At the r2SCAN level, the point defect C$_\text{N}$ in Ti$_3$N$_2$ (R-3c, No. 167) (doped with 25% carbon) shows a DOS near E$_F$ (about ±0.4 eV) of 0.564 states/eV per atom.

At the PBEsol level, the point defect v$_\text{Ni}$[0] in CoNiSi$_2$ (Pmm2, No. 25) (32-atom simulation cell) shows an average outward breathing displacement of the defect's nearest neighbours of -0.039 Å and a maximum host-atom displacement of 0.051 Å.

At the SCAN level, the point defect W$_\text{Nb}$ (site 1 of 3) in Nb$_4$As$_3$P (C2, No. 5) (1 of 16 replaced) (remark: doubtful: it includes the strain energy of another functional's geometry) shows an energy of substitution of 1.74 eV.

At the LDA level, the (010) face of marcasite-type NiSb$_2$ (film thickness 12.5 Å) (remark: doubtful: it includes the strain energy of another functional's geometry) shows a surface energy per unit area of 1.04 J/m^2.